{"compound": "TiCoGa5", "space_group": "P4/mmm", "system": "(102) surface, no spin", "method": "DFT (r2SCAN)", "surface energy [J/m2]": 1.16}
{"compound": "tetragonal O₄Sr₂Zr(100)", "space_group": "P4₂/ncm, #138", "method": "DFT (r2SCAN)", "surface energy [J/m2]": 1.05}
{"compound": "Ta2Si", "space_group": "I4/mcm", "system": "(111) surface", "method": "DFT (r2SCAN)", "surface energy [J/m2]": 2.75}
{"compound": "tetragonal AuSb₂Sm(111)", "space_group": "P4/nmm, #129", "method": "DFT (r2SCAN)", "surface energy [J/m2]": 0.69}
{"compound": "orthorhombic AsBr₂Na₅Se₄(011)", "space_group": "Amm2, #38", "method": "r2SCAN+rVV10", "surface energy [J/m2]": 0.31}
{"compound": "tetragonal Mo₅Ta₇(110)", "space_group": "P4/mmm, #123", "method": "DFT (r2SCAN)", "surface energy [J/m2]": 2.76}
{"compound": "monoclinic As₂Sc₅(111)", "space_group": "C2/c, #15", "method": "DFT (r2SCAN)", "surface energy [J/m2]": 1.27}
{"compound": "orthorhombic Ag₂GeS₄Sr(001)", "space_group": "I222, #23", "method": "DFT (r2SCAN)", "remark": "perhaps lowered by a distortion", "surface energy [J/m2]": 0.39}
{"compound": "orthorhombic NbRhSi(210)", "space_group": "Pnma, #62", "method": "DFT (r2SCAN)", "surface energy [J/m2]": 2.42}
{"compound": "monoclinic Lu₂O₆W(100)", "space_group": "P2/c, #13", "method": "DFT (r2SCAN)", "surface energy [J/m2]": 1.26}
{"compound": "monoclinic Hf₆NSc(114̄)", "space_group": "C2/c, #15", "method": "DFT (r2SCAN)", "surface energy [J/m2]": 1.97}
{"compound": "CsTlMnCl4", "space_group": "P21/m", "system": "(001) surface", "method": "r2SCAN+U+rVV10", "surface energy [J/m2]": 0.20}